According to r2SCAN, orthorhombic Ge3La4Rh in Pmm2 has a Fermi-level density of states of 0.68 per eV per atom.

According to r2SCAN, Ti6Rh2N in P21/c has a Fermi-level density of states of 0.85 per eV per atom.

At the r2SCAN level, monoclinic InNi2Sc8 in C2/m shows a Fermi-level density of states of 0.74 per eV per atom.

According to r2SCAN, monoclinic NbPd8Zn2 in C2/m has a Fermi-level density of states of 0.58 per eV per atom.

According to r2SCAN, hexagonal Al4MgSr in P6/mmm has a Fermi-level density of states of 0.48 per eV per atom.

According to r2SCAN, tetragonal CuIrSn4 in I4_1/amd has a Fermi-level density of states of 0.29 per eV per atom.

According to r2SCAN, tetragonal CaGa2PtRh in P4/nmm has a Fermi-level density of states of 0.37 per eV per atom.

At the r2SCAN level, monoclinic Sn2Sr3Zn4 in C2/m shows a Fermi-level density of states of 0.37 per eV per atom.

At the r²SCAN+U level, orthorhombic MoO6Sr2Ti in Pmmm shows a Fermi-level density of states of 0.065 per eV per atom.

According to r2SCAN, tetragonal ordered CoIn0.2Ga0.8 in P4/mmm has a Fermi-level density of states of 0.26 per eV per atom.

According to r2SCAN, monoclinic Al3C3Cr2Ta4 in C2/c has a Fermi-level density of states of 0.31 per eV per atom.

According to r²SCAN+rVV10, monoclinic Bi3InLa in P2_1/m has a Fermi-level density of states of 0.32 per eV per atom.

At the r2SCAN level, CaAg5Sn2 in Immm shows a Fermi-level density of states of 0.37 per eV per atom.

At the r2SCAN level, tetragonal Au3Ba2CaSn4 in P-4m2 shows a Fermi-level density of states of 0.43 per eV per atom.

At the r2SCAN level, orthorhombic Cu3Sr in Pmmn shows a Fermi-level density of states of 0.36 per eV per atom.

At the r2SCAN level, orthorhombic RhSr3Zn2 in Pnma shows a Fermi-level density of states of 0.57 per eV per atom.